{"formula": "V2In3", "sg": "C2/m", "xc": "DFT-r2SCAN", "lowest zone-center optical phonon frequency (negative if imaginary) [cm-1]": 70.72}
{"formula": "rhombohedral Al4BiAsSb2", "sg": "R3m", "xc": "DFT-r2SCAN", "lowest zone-center optical phonon frequency (negative if imaginary) [cm-1]": 37.39}
{"formula": "rhombohedral Cd5ZnSSe5", "sg": "R3", "case": "(0001) plane strained biaxially by +1%, remaining dimensions unchanged", "xc": "Stillinger-Weber (force field)", "lowest zone-center optical phonon frequency (negative if imaginary) [cm-1]": 77.71}
{"formula": "hexagonal scandium zirconium nitride (ScZrN)", "sg": "P-6m2", "case": "(11-20) plane strained biaxially by +1.5%, remaining dimensions unchanged", "xc": "PET-MAD-S 1.6 (machine-learned potential)", "lowest zone-center optical phonon frequency (negative if imaginary) [cm-1]": 47.64}